CuAgHgGeS3Te (P1); HSE12s; calculated band gap 0.97 eV